Calculated properties

PBEsol gives the (100) surface of FePt4Ni3 (space group I4/mmm) (9.5 Å film) a DOS near E_F (about ±0.2 eV) of 1.236 states/eV per atom, a spin polarization near the Fermi level of -40.28 % and a largest local magnetic moment (spin contribution) of 3.246 Bohr magnetons. PBEsol gives the (100) face of zircon-type praseodymium chromate(V) (10.8 Å film) a DOS near E_F (about ±0.2 eV) of 1.295 states/eV per atom, a spin polarization near the Fermi level of 99.99 % and a largest local magnetic moment (spin contribution) of 1.782 Bohr magnetons. r2SCAN predicts that Ta3W2Mo (space group P3m1) has a DOS near E_F (about ±0.2 eV) of 0.823 states/eV per atom. r2SCAN gives the (101) face of tetragonal PdZnIn4 (space group P4/mmm) (3.7 Å film) (remark: doubtful) a DOS near E_F (about ±0.2 eV) of 0.416 states/eV per atom. HSE06 gives the (001) surface of TiNb5Mo6 (space group Immm) (13.5 Å film) a DOS near E_F (about ±0.2 eV) of 0.781 states/eV per atom. BLYP gives the (11-20) surface of Ru2BiO6 (space group P-31m) (5.2 Å film) a DOS near E_F (about ±0.2 eV) of 0.646 states/eV per atom. r2SCAN predicts that a (001)-oriented film of ScTi3 (about 9 Å thick ({0001} on the underlying hexagonal axes), with Sn for the outermost Sc) has a DOS near E_F (about ±0.2 eV) of 0.824 states/eV per atom, a spin polarization near the Fermi level of -22.36 % and a largest local magnetic moment (spin contribution) of 0.849 Bohr magnetons. r2SCAN predicts that the (100) face of monoclinic Sc2Cu2Zn3 (space group C2/m) (12.5 Å film) has a DOS near E_F (about ±0.2 eV) of 0.657 states/eV per atom.